Computed values

r2SCAN shifted to the HSE06 gap gives monoclinic Na3Pb2NbS6 (space group C2/m, No. 12) an optical absorption coefficient for vertical transitions at a wavelength of 589 nm of 27 per μm. r2SCAN + spin-orbit coupling gives orthorhombic TiMnP (space group Pnma, No. 62) a m_orb(Ti) for M ∥ b of -0.013 μ_B, a m_orb(Mn) for M ∥ b of 0.023 μ_B, a m_orb(Ti) for M ∥ a of -0.013 μ_B and a m_orb(Mn) for M ∥ a of 0.023 μ_B.